{"formula": "HfV5CN5", "sg": "#156", "case": "(0001) in-plane biaxial strain of -3.6%", "xc": "r2SCAN", "near-Fermi-level density of states (DOS, window half-width ≈ 0.4 eV) [states/eV per atom]": 0.517, "strain-induced change in total energy [meV atom⁻¹]": 41.20, "half-trace of the in-plane stress tensor (compression negative) [GPa]": -21.36}
{"formula": "CsCl-type ScAl", "xc": "MS2", "elastic stiffness coefficient c44 [GPa]": 104.3, "Drude ħω_p (rms average over x, y and z) [eV]": 3.581, "ρ0λ averaged over transport directions [10⁻¹⁶ Ω m²]": 20.57, "Poisson's ratio (Voigt–Reuss–Hill average)": 0.254}
{"formula": "MgZn3Cd2O6", "sg": "Cm", "case": "-2% biaxial strain in the (100) plane", "xc": "PW91", "direction-averaged hole mass mh (harmonic mean) [mₑ]": 0.429, "strain-induced change in total energy [meV atom⁻¹]": 4.584, "half-trace of the in-plane stress tensor (compression negative) [GPa]": -2.615}
{"formula": "In2GaAlO6", "sg": "P-6m2", "xc": "TPSS", "me* [mₑ]": 0.23}
{"formula": "YInBN3", "sg": "#107", "xc": "PET-OMat-S (machine-learned potential)", "heat of formation [eV atom⁻¹]": 0.02}
{"formula": "Sr4AgCuO8", "sg": "#12", "case": "(001) in-plane biaxial strain of -4.5%", "xc": "PBE", "cell volume per atom [Å^3/atom]": 13.4}
{"formula": "corundum-type V2O3", "sg": "R-3c", "case": "+2% uniaxial strain along [1-100]", "xc": "vdW-DF-cx", "magnetic moment per atom [μ_B/atom]": 0.00}
{"formula": "RuPb2TaO6", "sg": "#225", "xc": "PET-OMat-S (machine-learned potential)", "cell volume per atom [Å^3/atom]": 13.1}
{"formula": "Cs2S3", "sg": "#36", "case": "(010) in-plane biaxial strain of +2%", "xc": "LDA", "calculated energy band gap [eV]": 1.16}
{"formula": "SnGeSSe", "case": "two-dimensional crystal", "xc": "WC", "ionization potential (IP) [eV]": 4.66}
{"formula": "PtS2", "case": "two-dimensional crystal", "xc": "optB88-vdW", "average in-plane Young's modulus of the sheet [N/m]": 81.21}
{"formula": "SnSi3O8", "sg": "#44", "xc": "HSE06", "calculated energy band gap [eV]": 5.32}
{"formula": "half-Heusler HfNiSi", "case": "(001) in-plane biaxial strain of +3%", "xc": "PBEsol", "remark": "doubtful", "static dielectric constant ε0": 25.2}
{"formula": "TiSn3S8", "sg": "#166", "xc": "PBEsol", "a-axis length [angstrom]": 7.324, "lattice parameter c [angstrom]": 17.22, "D_calc [g/cm3]": 4.113, "mean NN distance [angstrom]": 2.496, "distance from tin to the closest atom in its first coordination shell [angstrom]": 2.566, "distance from tin to the furthest atom in its first coordination sphere [angstrom]": 2.568}
{"formula": "HfZrO4", "sg": "#7", "case": "(100) in-plane biaxial strain of +2%", "xc": "PBEsol", "me* [mₑ]": 1.20}
{"formula": "rock-salt GeC", "sg": "Fm-3m", "case": "-1.5% biaxial strain in the (001) plane", "xc": "GFN1-xTB (tight binding)", "calculated energy band gap [eV]": 0.00}